First-principles data

With HSE06 on r2SCAN+rVV10 geometries, we obtain for an unsupported 6-cation-layer HfO2 (010) slab cleaved from the monoclinic P21/c phase (with 1 NH3 taken up on each face per 26 Å² cell) (remark: not checked against measurements; sensitive to the arrangement of H) an absolute electrostatic potential energy difference between the vacuum regions on either side of the slab of 0.01 eV and an ionisation energy change ΔIE from the bare film (bulk band-edge reference, two-face average) of -1.66 eV.

With transition-state theory on HSE06-D3(BJ)//r2SCAN+rVV10, we obtain for butyl(dimethylamino)dimethylsilane adsorbed on SiOCH, modeled as methylated amorphous SiO2 with 2.8 Si-CH3 and 1.4 OH per nm² (1.45 nm² cell) (remark: not checked against measurements; one patch of a glass that a learned potential made; the slab may have a lower form) an Arrhenius E_des for intact molecular desorption at 250 °C of 1.05 eV, a log10 of the rate coefficient for molecular desorption in s⁻¹ at 150 °C of 6.7, a log10 of the rate coefficient for molecular desorption in s⁻¹ at 250 °C of 9.1, a log10 of the rate coefficient for molecular desorption in s⁻¹ at 350 °C of 10.7 and a log10 of the rate coefficient for molecular desorption in s⁻¹ at 450 °C of 11.8.

With optB88-vdW//rev-vdW-DF2, we obtain for CH3F_ads → CH3_ads + F_ads on silicon-terminated Mo3Si(110) (remark: the same calculation in rev-vdW-DF2 missed its lab check; a structure isn't fully relaxed) an intrinsic activation energy of the surface step, from the adsorbed reactant of 0.83 eV and a transition-state energy relative to the gas-phase reactant of 0.48 eV.

Calculations on an O atom (bonded to 2 In and 1 Zn; to 3 In without the defect; 2.87 Å from the defect) at an O vacancy holding one H (charge -1; as H on metal; the missing O was bonded to 3 In and 1 Ga; nearest metals Ga at 1.9 Å, In at 2.6 Å, In at 2.7 Å, In at 3.1 Å and Ga at 3.2 Å) in low-density a-InGaZnO4 model with ρ = 5.53 g·cm⁻³ with r2SCAN (remark: such values missed their lab check; a learned potential made the glass; metals trap two of the electrons, and in HSE06 such forms are almost never as stable as charge +1; includes a lasting rearrangement of the glass) yield a ¹⁷O QCC (C_Q) of 2.73 MHz and an electric field gradient asymmetry parameter of 0.80.

With harmonic transition-state theory on rev-vdW-DF2, we obtain for N2H4(ad) → 2 NH2(ad) on Rh(111) (CH2CHCH2 precoverage: 2.0 nm⁻²) (1.01 nm² cell) (remark: this method missed its lab check on clean surfaces' barriers; any barrier to entering the layer is left out) a log10 of the reactive sticking coefficient at 300 °C, neglecting site blocking by the layer of 0.0.

With ωB97M(2)//PBE0-D3(BJ), we obtain for the gas-phase reaction Zn(OMe)2 → ZnH(OMe) + HCHO (remark: not checked against measurements) a heat of reaction at 298 K (ΔH, negative if exothermic) of 98.2 kJ/mol.

With PBE0-D3(BJ)/SMD//B3LYP-D4, we obtain for the aqueous cleavage of the Ge-O bond of GeH2(GeH3)-OH (a cluster model of germanium) by HF with H3O⁺ (3 further explicit waters, etchant at 1 mol/L, its parts already together, associative path) (remark: this method missed its lab check; in ωB97M-V/SMD it lies below a neighboring minimum, so is no barrier from that side) a Gibbs energy of activation for TS1 measured from the separated reactants (Ge-F formation and H transfer, 25 °C) of 16.8 kJ/mol.

Calculations on a Zn atom (bonded to 3 O at 1.90 to 1.98 Å and 1 F at 1.99 Å; bonded to the added F; 1.4 Å into the amorphous In3GaZn2O8 from the interface) at an O vacancy with added F (charge +1; 0.6 Å into the amorphous In3GaZn2O8 from the interface) in a stack of amorphous HfO2 on amorphous In3GaZn2O8 with PBEsol ΔSCF on HSE06 geometries (remark: atoms' shifts narrowly missed their lab check; one small model of the interface; includes a wider rearrangement of the stack) yield a Zn 2p chemical shift from the average binding energy in the bulk-like region of the amorphous In3GaZn2O8 in the absence of the defect of 0.43 eV, a Zn 2p initial-state shift with respect to the average binding energy in the interior of the amorphous In3GaZn2O8 without the defect of 0.38 eV and a final-state term in ΔE_B(Zn 2p), taking the interior mean of the defect-free amorphous In3GaZn2O8 as zero of 0.05 eV.

Calculations on an ordered monolayer of the phosphonic acid C12H27O3P (R-PO(OH)2 → RPO3* + H2, R = dodecyl) on bare Mo(110) (4.09 molecules per nm², 2 per cell) with rev-vdW-DF2 (remark: not checked against measurements) yield a reaction energy per molecule relative to the uncoated surface and gas-phase molecules (negative = favorable) of -4.14 eV, a grafting energy per unit area from the vapour onto the ungrafted surface (negative = favourable) of -16.9 eV/nm² and a bare-substrate work function of 4.84 eV.

Calculations on the reaction N2H4* → NH2NH* + H* on Ir(111) with RPBE//rev-vdW-DF2 yield an intrinsic activation energy of the surface step, from the adsorbed reactant of 0.72 eV and a transition-state energy relative to the gas-phase reactant of -0.02 eV.

Calculations on cubic LiNi2Sn (Fm-3m) with r2SCAN + spin-orbit coupling (remark: not checked against measurements; the lattice has imaginary phonons at 295 K in one or more functionals) yield a ρ₀λ figure of merit in the constant-mean-free-path approximation of 7.37 ×10⁻¹⁶ Ω m².

With PBEsol at r2SCAN's lattice, we obtain for a hydrogen interstitial in orthorhombic disilicon dinitride oxide (Si2N2O) (Cmc21) (charge +1, C1 symmetry, local vibrational mode: the only one, mainly a stretch of N-H) a mode frequency (harmonic) of 3144 cm-1.

With rev-vdW-DF2, we obtain for trigonal Ni2H (P-3m1) a cell volume per atom of 8 Å³ per atom.

Calculations on an F atom (bonded to 3 Ru of the surface) of adsorbed atomic F on pristine ruthenium (0001) substrate (coverage 0.99 per nm²) with r2SCAN+rVV10 yield a minimum adsorbate–substrate bond length d(F–Ru) of 2.22 Å, a longest F–Ru bond length to the surface of 2.26 Å and a vertical position with respect to the top non-H surface atom prior to adsorption of 1.6 Å.

With BEEF-vdW on rescaled rev-vdW-DF2 geometries, we obtain for Mg substituting for one Al atom in the first atomic layer of Al-terminated γ-TiAl(110) (indices of the four-atom cell) (remark: the same calculation in rev-vdW-DF2 missed its lab check on pure metals) a substitution energy of Mg for Al relative to bulk Mg and bulk Al of 0.20 eV and a segregation energy E_seg with respect to the same type of site at a depth of 5.5 Å (negative if this site is favoured) of -1.17 eV.

Calculations on the reaction Cu(hfac)* + O* → Cu* + CF3C(O)2CHC(CF3)O* on Cu(111) (hfac: hexafluoroacetylacetonate) with harmonic transition-state theory on rev-vdW-DF2 (remark: this method missed its lab check on barriers; the saddle is only one stage's, and another may be higher; DFT didn't follow the whole path) yield a lg(k_f/s⁻¹) at 200 °C, site-normalised, unit coverages of 5.5, a lg(k_f/s⁻¹) at 300 °C, site-normalised, unit coverages of 6.5, a lg(k_f/s⁻¹) at 400 °C, site-normalised, unit coverages of 7.3 and a log10 of the reverse rate coefficient in s⁻¹ per surface site at 300 °C, for unit coverages of the reacting species of 11.9.

Calculations on a substitutional silicon impurity at the antimony site in gallium antimonide-I (charge -1, no free-carrier scattering, 1e20 defects/cm³, 300 K, relaxation-time approximation) with PBEsol (partly with r2SCAN force constants) + T-matrix and Boltzmann transport (remark: the same calculation in r2SCAN missed its lab check on dopants that give free carriers; the defect's scattering is probably a little low; the host's gap nearly or wholly closes in this functional) yield a vibrational frequency below which modes carry 50% of the phonon heat flux of 1.1 THz and a phonon MFP Λ at κ_cum/κ_L = 50% of 420 nm.

Calculations on Al on Si's site next to Si on N's site in β-Si3N4 (P63/m) (charge +2, C1 symmetry, local vibrational mode: the 3rd highest of 3, mostly of atoms other than the defect's Al, in a phonon gap) with r2SCAN (remark: its lab check passed, but had no case like this; may lie within the host's longitudinal optical band) yield a mode frequency (harmonic) of 775 cm-1.

Calculations on ZrO2:Nd (Pca2₁, 12.5% cation-site substitution, 3.12% of O sites vacant for charge balance) (stress-free, one quasi-random Zr28Nd4O62 cell) with r2SCAN+rVV10 (remark: not checked against measurements; the polar phase is strongly distorted) yield a Hill bulk modulus, B_H of 198 GPa and a polycrystalline shear modulus in the Hill approximation of 85 GPa.

With scalar-relativistic r2SCAN, we obtain for a pair of neutral Si and S atoms in vacuum (lowest electronic state found, spin-unrestricted) a twice the total spin projection (2S_z) at 1.5 Å of 0.00 and a twice the total spin projection (2S_z) at 1.6 Å of 0.00.

Calculations on a pair of neutral B and W atoms in vacuum (lowest electronic state found, head-on collision, by centre-of-mass energy) with scalar-relativistic MP2 (remark: not checked against measurements; lacks spin-orbit coupling, which matters here) yield a r_min at 1 eV of 1.438 Å, a r_min at 3 eV of 1.375 Å, a r_min at 10 eV of 1.238 Å, a r_min at 30 eV of 1.048 Å, a r_min at 100 eV of 0.819 Å and a r_min at 300 eV of 0.613 Å.

Calculations on the SiF-NH + OH⁻ reaction (aq, Si–N cleavage, corner site of the Si4(NH)6 cage model of silicon nitride, other corners bearing H) (3 further explicit waters, etchant at 1 mol/L, associative path) with PBE0-D3(BJ)/SMD//B3LYP-D4 (remark: this method missed its lab check) yield a G(product complex) − G(separated reactants) at 25 °C of -111.0 kJ/mol.

Calculations on the reaction InCl2Br(g) → InCl2(g) + Br(g) with PBE0-D3(BJ)//ωB97X-D3(BJ) (remark: not checked against measurements) yield a bond cleavage energy at 0 K of 3.13 eV.

With LAK, we obtain for an O vacancy in a stack of amorphous HfO2 and amorphous SiO2 between TiN(001) electrodes with 1.7 more O per nm² (2.0 Å from the electrode's outer plane at interface 2 (with the amorphous SiO2), at a site bonded to 1 Si + 1 Ti, 8.6×10¹³ per cm²) (remark: one site in one model) a defect-induced gain in Bader electrons of the electrode of 0.22.

With optB88-vdW//rev-vdW-DF2, we obtain for CH2CNHCH adsorbed on the Co (0001) facet (remark: the same calculation in rev-vdW-DF2 missed its lab check) a formation energy taking CH4(g), NH3(g) and H2(g) as reference states of 3.71 eV.

Calculations on the gas-phase reaction Ag(hfac) → Ag + hfac (hfac: hexafluoroacetylacetonato) with PBE0-D3(BJ) (remark: not checked against measurements) yield a bond dissociation enthalpy (BDE) at 298 K of 270.4 kJ/mol and a reaction entropy change at 298 K, 1 bar of 144 J/(mol K).

Calculations on the reaction BuPO3H2 → O2P(OH)Bu* + H* (by O-H scission; BuPO3H2 = butylphosphonic acid) on clean (110) surface of tungsten (1.13 nm² cell, gas at 10 Pa) with transition-state theory on r2SCAN+rVV10 (remark: this method missed its lab check on sticking probabilities) yield a lg(r_net / s⁻¹) per site, competing pathways excluded, T = 150 °C of 4.3, a lg(r_net / s⁻¹) per site, competing pathways excluded, T = 250 °C of 4.3, a lg(r_net / s⁻¹) per site, competing pathways excluded, T = 350 °C of 4.3 and a lg(r_net / s⁻¹) per site, competing pathways excluded, T = 450 °C of 4.2.

Calculations on the gas-phase dissociation TaF4(NHMe) → TaF3(NHMe) + F with r2SCAN-D4//ωB97X-D3(BJ) (remark: not checked against measurements) yield a bond cleavage energy at 0 K of 6.35 eV.

With HSE06-D3(BJ)//r2SCAN+rVV10, we obtain for the reaction O-H* + HfCp(OMe)3 → O-Hf(OMe)3* + CpH (HfCp(OMe)3 = (cyclopentadienyl)trimethoxohafnium) on a-Ta2O5 with a surface OH coverage of 4.7 per nm² (1.27 nm² cell) (remark: r2SCAN+rVV10 missed its lab check on barriers; one patch of a glass that a learned potential made; the slab has a lower form) an apparent activation energy relative to the separated reactants of -1.19 eV.

Calculations on a substitutional aluminum impurity at the silicon site next to an oxygen interstitial in 4H-silicon carbide (4H polytype, charge -1, on the Si site with 4 C at 1.88 to 1.89 Å, atom: Si with 1 O at 1.60 Å and 3 C at 1.83 to 1.84 Å, 1.6 Å from the defect) with PBEsol ΔSCF on r2SCAN geometries (remark: such values missed their lab check; the frozen core may make Si's shifts 10 to 20% too large) yield a Si 2p binding energy shift with respect to the corresponding site in the pristine bulk of -0.36 eV and a Si 2p BE shift referenced to the mean over Si sites in the pristine host of -0.34 eV.

Calculations on the reaction NbCp(CO)4(g) + 11/3 SiH2I2(g) → NbSi2(s) + 5/3 SiI4(g) + 5/3 CH3CCH(g) + 4 CO(g) + 5/2 H2(g) + 2/3 HI(g) with r2SCAN+rVV10//rev-vdW-DF2 (remark: this method missed its lab check, putting depositions too far uphill) yield a reaction energy from total electronic energies of 4.90 eV, a reaction free energy at 200 °C with each gas at 1 bar of 0.96 eV, a reaction free energy at 300 °C with each gas at 1 bar of 0.20 eV and a reaction free energy at 400 °C with each gas at 1 bar of -0.55 eV.

With PBEsol (partly with r2SCAN force constants) + T-matrix and Boltzmann transport, we obtain for a substitutional molybdenum impurity at the tin site in rutile tin dioxide (P42/mnm) (charge +2, no free-carrier scattering, averaged over directions) (remark: the same calculation in r2SCAN missed its lab check on dopants that give free carriers; the defect's scattering is probably a little low; the change in the bonds probably reaches beyond the atoms calculated) a defect concentration at which κ_latt(300 K) is 10% below its defect-free value of 2.3e+19 per cm³ and a defect concentration at which κ_latt(300 K) is 50% below its defect-free value of 3.3e+20 per cm³.